the first intermediate (IM1) of the aqueous Si(OH)2F-OSiH3 + H3PO4 reaction (Si–O cleavage, SiO2 cluster model) (6 further explicit waters, etchant at 1 mol/L, associative path; at this point: adduct) was studied in ωB97M-V/SMD//B3LYP-D4, where its Si–O(leaving group) Wiberg bond index equals 0.69, its net atomic charge of the silicon centre from intrinsic atomic orbitals equals 1.91 e and its IAO charge q(O) of the leaving atom equals -1.02 e.

Within ωB97M-V/SMD//B3LYP-D4, TS2 for cleavage of the Si–O bond of the SiO2 model cluster Si(OH)3-OSiH3 by H3PO4 in water (no further explicit waters, etchant at 1 mol/L, associative path; at this point: Si-O breaks) is found to have a Si–O(leaving group) Wiberg bond index of 0.18, a net atomic charge of the silicon centre from intrinsic atomic orbitals of 1.92 e and an IAO charge q(O) of the leaving atom of -0.85 e.

the first TS of aqueous Si–O bond scission in the low-k OSG cluster model Si(CH3)(OH)2–OSiH3 by H3PO4 (4 further explicit waters, etchant at 1 mol/L, associative path; at this point: Si-O forms) was studied in ωB97M-V/SMD//B3LYP-D4, where its Si–O(leaving group) Wiberg bond index equals 0.66, its net atomic charge of the silicon centre from intrinsic atomic orbitals equals 1.80 e, its IAO charge q(O) of the leaving atom equals -1.03 e and its Wiberg bond order of the Si–O bond being formed equals 0.20.

Within ωB97M-V/SMD//B3LYP-D4, the intermediate in the aqueous cleavage of the Si-O bond of Si(OH)3-OH by acetic acid (3 further explicit waters, etchant at 1 mol/L, associative path; at this point: adduct) is found to have a Si–O(leaving group) Wiberg bond index of 0.43, a net atomic charge of the silicon centre from intrinsic atomic orbitals of 1.88 e and an IAO charge q(O) of the leaving atom of -0.72 e.

the fourth transition state in the aqueous cleavage of the Si-O bond of SiF3-OZr(OH)3 (a cluster model of a silicate of Zr) by HF2⁻ (3 further explicit waters, etchant at 1 mol/L, associative path; at this point: Si-O breaks) was studied in ωB97M-V/SMD//B3LYP-D4, where its Si–O(leaving group) Wiberg bond index equals 0.04, its net atomic charge of the silicon centre from intrinsic atomic orbitals equals 2.09 e and its IAO charge q(O) of the leaving atom equals -0.89 e.

SiF3-OSi(OH)3 + H2O (aq), TS3 of Si-O cleavage, SiO2 cluster model (4 further explicit waters, in pure water, associative path; at this point: H transfer) was studied in ωB97M-V/SMD//B3LYP-D4, where its Si–O(leaving group) Wiberg bond index equals 0.43, its net atomic charge of the silicon centre from intrinsic atomic orbitals equals 2.02 e and its IAO charge q(O) of the leaving atom equals -0.93 e.

the first transition state in the aqueous cleavage of the Si-O bond of Si(C6H5)(OH)2-OSiH3 (a cluster model of a low-k film or a silane's monolayer) by HF with H3O⁺ (3 further explicit waters, etchant at 1 mol/L, its parts already together, associative path; at this point: Si-F forms and 2 H transfers) was studied in ωB97M-V/SMD//B3LYP-D4, where its Si–O(leaving group) Wiberg bond index equals 0.74, its net atomic charge of the silicon centre from intrinsic atomic orbitals equals 1.81 e, its IAO charge q(O) of the leaving atom equals -1.00 e and its Wiberg bond order of the Si–F bond being formed equals 0.23.

Within ωB97M-V/SMD//B3LYP-D4, the third saddle point along the reaction path for Si–O bond rupture by HF in water-solvated Si(OH)2F-OSiH3 (cluster model for SiO2) (4 further explicit waters, etchant at 1 mol/L, associative path; at this point: Si-O breaks) is found to have a Si–O(leaving group) Wiberg bond index of 0.24, a net atomic charge of the silicon centre from intrinsic atomic orbitals of 2.00 e and an IAO charge q(O) of the leaving atom of -0.87 e.

the second intermediate in the aqueous cleavage of the Si-O bond of Si(OH)3-OH by HF with H3PO4 (3 further explicit waters, etchant at 1 mol/L, its parts already together, associative path; at this point: adduct) was studied in ωB97M-V/SMD//B3LYP-D4, where its Si–O(leaving group) Wiberg bond index equals 0.68 and its IAO charge q(O) of the leaving atom equals -0.88 e.

Within ωB97M-V/SMD//B3LYP-D4, the first transition state in the aqueous cleavage of the Si-O bond of Si(OH)3-OH by acid hydrolysis with H3O⁺ (2 further explicit waters, etchant at 1 mol/L, associative path; at this point: Si-O forms) is found to have a Si–O(leaving group) Wiberg bond index of 0.53, a net atomic charge of the silicon centre from intrinsic atomic orbitals of 1.93 e, an IAO charge q(O) of the leaving atom of -0.73 e and a Wiberg bond order of the Si–O bond being formed of 0.23.

the first transition state in the aqueous cleavage of the Si-O bond of Si(CH3)(OH)2-OSiH3 (a cluster model of a low-k organosilicate) by acid hydrolysis with H3O⁺ (6 further explicit waters, etchant at 1 mol/L, associative path; at this point: Si-O forms and H transfer) was studied in ωB97M-V/SMD//B3LYP-D4, where its Si–O(leaving group) Wiberg bond index equals 0.42, its net atomic charge of the silicon centre from intrinsic atomic orbitals equals 1.78 e, its IAO charge q(O) of the leaving atom equals -0.88 e and its Wiberg bond order of the Si–O bond being formed equals 0.41.